First-principles data

Within HISS, interstitial H near the interface of HfO2/SiO2 on Si(001) (2.0 Å into the amorphous HfO2 from interface 3, the second interface of SiO2 with HfO2, bonded to 1 O at charge +1, bonded to 2 Hf at charge -1) (remark: one site in one model; its depth differs with its charge; the same calculation in HSE06 missed its lab check) is found to have a transition level above valence band of Si (+1/-1) of 0.59 eV.
the gas-phase protolysis Pt(CH3)3Cp + CH3C(O)OH → Pt(CH3C(O)O)(CH3)2Cp + CH4 was studied in transition-state theory with Eckart tunneling on ωB97M-V//ωB97X-D3(BJ) (remark: this method missed its lab check on rates), where its log10 of the rate constant in cm³ molecule⁻¹ s⁻¹ (100 °C, high-pressure limit) equals -32.9, its log10 of the rate constant in cm³ molecule⁻¹ s⁻¹ (200 °C, high-pressure limit) equals -29.4, its log10 of the rate constant in cm³ molecule⁻¹ s⁻¹ (300 °C, high-pressure limit) equals -27.0 and its log10 of the rate constant in cm³ molecule⁻¹ s⁻¹ (400 °C, high-pressure limit) equals -25.3.